tantalum(V) oxide (space group Cm), tantalum-site tungsten (W_Ta), site 2a: 0.48 0 0.45 by HSE06 hybrid DFT -> (0/+1) thermodynamic transition level above the valence band edge 3.52 eV, (−1/0) thermodynamic transition level below the conduction band edge 0.47 eV
Cu2ZnSnSe4 (space group I-42m), Sn on Zn's site by HSE06 hybrid DFT (remark: further charges may be stable) -> (+1/+2) thermodynamic transition level above the valence band edge 0.29 eV, (+1/+2) thermodynamic transition level below the conduction band edge 0.32 eV
Al1 H6 K2 Li1 (space group R3̄m), native aluminum interstitial (Alᵢ) by DD-RSH-CAM -> (+1/+3) thermodynamic transition level above the valence band edge 3.20 eV, (+1/+3) thermodynamic transition level below the conduction band edge 1.96 eV
Pb(OH)I (space group Pnma), C on O's site by r2SCAN with HSE06 band edges -> (0/+1) thermodynamic transition level above the valence band edge 1.81 eV, (0/+1) thermodynamic transition level below the conduction band edge 1.87 eV
Ga1 N1 O2 Zn2 (space group Cmc2₁), oxygen-site carbon (C_O) by r2SCAN with HSE06 band edges -> (+2/+4) thermodynamic transition level above the valence band edge 0.76 eV, (+2/+4) thermodynamic transition level below the conduction band edge 1.88 eV
K₂Zn(H₂P₂O₇)₂·2H₂O (space group P1̄), native hydrogen interstitial (Hᵢ) by r2SCAN with HSE06 band edges -> (−1/+1) thermodynamic transition level above the valence band edge 4.07 eV, (−1/+1) thermodynamic transition level below the conduction band edge 3.07 eV
Ge1 O6 Se2 (space group Pa3̄), native oxygen interstitial (Oᵢ) by DD-RSH-CAM (remark: further charges may be stable) -> (+1/+2) thermodynamic transition level above the valence band edge 1.51 eV, (+1/+2) thermodynamic transition level below the conduction band edge 5.44 eV
monoclinic strontium metaniobate, niobium-site manganese (Mn_Nb), Wyck. 4e, frac. coords [0.01, 0.53, 0.14] by r2SCAN with HSE06 band edges -> (+1/+2) thermodynamic transition level above the valence band edge 0.92 eV, (+1/+2) thermodynamic transition level below the conduction band edge 3.62 eV, (−1/0) thermodynamic transition level above the valence band edge 1.41 eV, (−1/0) thermodynamic transition level below the conduction band edge 3.13 eV